{"formula": "monoclinic Ag₂CuCoO₄", "sg": "P2/m", "xc": "r2SCAN+U", "field gradient Vzz (Cu) [×10²¹ V/m²]": 1.71, "field gradient's asymmetry (Cu)": 0.02, "quadrupole coupling size (Cu) [MHz]": 9.11, "highest NQR line (Cu) [MHz]": 4.56, "field gradient Vzz (Co) [×10²¹ V/m²]": -1.45, "field gradient's asymmetry (Co)": 0.33}
{"formula": "MgNb2O6", "sg": "C2/m", "xc": "r²SCAN", "mean electron mass [m_e]": 2.00}
{"formula": "tetragonal Ti₄CrRu₃", "sg": "P4/mmm", "xc": "r²SCAN", "plasma frequency [eV]": 3.89, "rms Fermi velocity [×10⁵ m/s]": 3.95, "resistivity times mean free path [×10⁻¹⁶ Ω m²]": 15.4, "lowest plasma frequency [eV]": 2.76, "highest plasma frequency [eV]": 4.35, "resistivity times mean free path along best axis [×10⁻¹⁶ Ω m²]": 12.2}
{"formula": "tetragonal Sc₅Rh₄Ga", "sg": "P4/mmm", "xc": "r²SCAN", "wavelength (dip in reflectance) [nm]": 390, "reflectance (dip in reflectance) [%]": 34}
{"formula": "triclinic C₁₄H₁₅ClN₂O", "sg": "P-1", "xc": "r2SCAN+rVV10", "energy above hull [meV/atom]": 148, "cohesive energy [eV/atom]": 4.93, "density [g/cm³]": 1.46}
{"formula": "orthorhombic La₃CuGa₁₀", "sg": "Pmmm", "xc": "r²SCAN", "states at the Fermi level [per eV per atom]": 0.31}
{"formula": "La2Ir4ZnSi3", "sg": "P-4m2", "xc": "r²SCAN", "volume [Å³/atom]": 17.8}
{"formula": "Er(ClO4)3·H2O", "sg": "P-1", "xc": "r²SCAN", "remark": "4f levels left out", "energy above hull [meV/atom]": 96, "density [g/cm³]": 3.40}
{"formula": "orthorhombic CeAc₃N₄", "sg": "Pmn2₁", "xc": "r²SCAN", "energy of formation [eV/atom]": -1.37}
{"formula": "orthorhombic La₇C₂Bi₃", "sg": "Cmmm", "xc": "r2SCAN+rVV10", "mean Bader basin volume (La) [Å³]": 25.0, "mean Bader basin volume (C) [Å³]": 16.7, "mean Bader basin volume (Bi) [Å³]": 46.2}
{"formula": "triclinic KC₃O₅N₄H", "sg": "P-1", "xc": "r²SCAN", "elastic constant (C11) [GPa]": 28.4, "elastic constant (C12) [GPa]": 16.6, "elastic constant (C13) [GPa]": 10.9, "elastic constant (C22) [GPa]": 39.5, "elastic constant (C23) [GPa]": 7.0, "elastic constant (C33) [GPa]": 26.1}
{"formula": "orthorhombic BaAg₂SbTe₄", "sg": "I222", "xc": "r2SCAN+rVV10", "states at Fermi level with spin-orbit coupling [per eV per atom]": 0.51}
{"formula": "orthorhombic CoMoPoO₆", "sg": "P2₁2₁2", "xc": "r2SCAN+U+rVV10", "volume [Å³/atom]": 12.9}
{"formula": "tetragonal Sc₂SbTe", "sg": "P4/mmm", "xc": "r2SCAN+rVV10", "resistivity times mean free path along worst axis [×10⁻¹⁶ Ω m²]": 17.8}
{"formula": "W2CoP3", "sg": "C2/m", "xc": "r²SCAN", "plasma frequency [eV]": 2.36, "rms Fermi velocity [×10⁵ m/s]": 2.62, "resistivity times mean free path [×10⁻¹⁶ Ω m²]": 25.1, "lowest plasma frequency [eV]": 1.96, "highest plasma frequency [eV]": 2.93, "resistivity times mean free path along best axis [×10⁻¹⁶ Ω m²]": 17.2}
{"formula": "rhombohedral YScAsSe", "sg": "R3m", "xc": "r²SCAN", "volume [Å³/atom]": 22.7}
{"formula": "Mg2Hf3Ag2", "sg": "Cmmm", "xc": "r²SCAN", "states at Fermi level with spin-orbit coupling [per eV per atom]": 0.71}
{"formula": "cubic Zr₆In₂N", "sg": "Fm-3m", "xc": "r²SCAN", "interband ε2 (3 eV)": 15, "interband ε2 (5 eV)": 8.1}
{"formula": "tetragonal MnFePd₄Ga₂", "sg": "P4/mmm", "xc": "r²SCAN", "net moment [μB/atom]": 0.99}
{"formula": "monoclinic C₃H₅CuN₄S", "sg": "P2₁/c", "xc": "r2SCAN+rVV10", "electron mass (along b) [m_e]": 2.6}
{"formula": "orthorhombic RhIrPd", "sg": "Pmmn", "xc": "r²SCAN", "interband ε2 (3 eV)": 13, "interband ε2 (5 eV)": 4.4}
{"formula": "orthorhombic Ca₃Cu₂Sn₃", "sg": "Cmcm", "xc": "r²SCAN", "interband ε2 (0.5 eV)": 22, "interband ε2 (0.75 eV)": 20, "interband ε2 (1 eV)": 15, "interband ε2 (1.25 eV)": 14, "interband ε2 (1.5 eV)": 18, "interband ε2 (2 eV)": 20}
{"formula": "tetragonal Gd₂Fe₃Si₅", "sg": "P4/mnc", "case": "gadolinium-155 Mössbauer spectra", "xc": "r²SCAN", "isomer shift against a source in SmPd3 (Gd) [mm/s]": 0.50, "quadrupole coupling (Gd) [mm/s]": 3.59, "field gradient Vzz (Gd) [×10²¹ V/m²]": 8.17}
{"formula": "Sc2(SeO3)(SeO4)(TeO3)", "sg": "P21/c", "xc": "r2SCAN with spin–orbit coupling", "valence spin splitting [meV]": 0.00, "valence spin splitting coefficient α [eV Å]": 0.00, "conduction spin splitting [meV]": 0.00, "conduction spin splitting coefficient α [eV Å]": 0.00}
{"formula": "triclinic KAgS₂O₇", "sg": "P-1", "xc": "r²SCAN", "nearest neighbours (S–O) [Å]": 1.44, "nearest neighbours (Ag–O) [Å]": 2.37, "nearest neighbours (K–O) [Å]": 2.73}
{"formula": "monoclinic Rb₃NpO₄(OH)₂·3H₂O", "sg": "C2/c", "xc": "r²SCAN", "electrons per atom (filled shells, Rb 4p)": 6.0, "band centre from the valence band top (filled shells, Rb 4p) [eV]": -9.05, "electrons per atom (filled shells, Np 6d)": 1.8, "band centre from the valence band top (filled shells, Np 6d) [eV]": -2.90, "electrons per atom (filled shells, Np 5f)": 3.6, "band centre from the valence band top (filled shells, Np 5f) [eV]": -1.52}
{"formula": "tetragonal Sr₂CaInN", "sg": "P4/mmm", "xc": "r2SCAN+rVV10", "mean interband ε2 from 800 to 2500 nm": 12}
{"formula": "rhombohedral Ba₂AlTaO₆", "sg": "R-3m", "xc": "r²SCAN", "electron density of states mass [m_e]": 0.99, "effective density of conduction states at 300 K [per cm³]": 2.5e+19, "distance to the next conduction band [eV]": 0.26, "hole mass [m_e]": 3.2, "hole density of states mass [m_e]": 3.0, "effective density of valence states at 300 K [per cm³]": 1.3e+20}
{"formula": "monoclinic Sr₃Pt₄Ge₂", "sg": "C2/m", "xc": "r²SCAN", "mean Bader charge (Sr) [e]": 1.42, "mean Bader charge (Pt) [e]": -1.13, "mean Bader charge (Ge) [e]": 0.14}
{"formula": "BaSr2O3", "sg": "Immm", "xc": "r2SCAN with spin–orbit coupling", "valence spin splitting [meV]": 0.00, "valence spin splitting coefficient α [eV Å]": 0.00, "conduction spin splitting [meV]": 0.00, "conduction spin splitting coefficient α [eV Å]": 0.00}
{"formula": "cubic CaLaAuIn", "sg": "F-43m", "xc": "r²SCAN", "interband ε2 (0.5 eV)": 43, "interband ε2 (0.75 eV)": 26, "interband ε2 (1 eV)": 22, "interband ε2 (1.25 eV)": 17, "interband ε2 (1.5 eV)": 17, "interband ε2 (2 eV)": 19}
{"formula": "Rb3NdTm2Te6", "sg": "C2/m", "xc": "r2SCAN+rVV10", "hole mass (along a) [m_e]": 0.38, "hole mass (along b) [m_e]": 0.38, "hole mass (normal to the ab plane) [m_e]": 2.6}